When unstrained BP (F-43m) is measured, the refractive index is 3.34 (at 458 nm, 298 K, Brewster angle). When unstrained BP (zinc-blende, F-43m) is measured, the electronic permittivity is 8.2. Within BLYP, zinc blende BP (F-43m, cubic) (uniaxially strained by -2% along [110]) is found to have a minimum optical phonon frequency ω_min at the Γ point (imaginary modes negative) of 774.9 cm⁻¹, a relative permittivity εr (electronic contribution, averaged over directions) of 8.807 and a direction-averaged n(0) of 2.968.
Hf4AlPC2 (P-6m2, hexagonal) (constrained to the Hf4InPC2 lattice) was studied in DFT-PBEsol (remark: without LO-TO splitting), where its highest-frequency Γ mode without LO–TO splitting equals 557 cm⁻¹.
1T-SnSe2 (P-3m1, trigonal) was studied in rVV10, where its median ħω of optical transitions equals 2.463 eV.
NaLiCdO2 (P3m1, trigonal) (+3% (11-20) biaxial strain, out-of-plane dimension fixed) was studied in DFT (r2SCAN), where its static dielectric constant equals 11.1.